With DFT-LDA, we obtain for PbAl2TiO6 (P4/mmm) (on the lattice of PbAl2HfO6) (remark: doubtful) a reciprocal of the direction-averaged inverse hole effective mass of 0.397 m₀.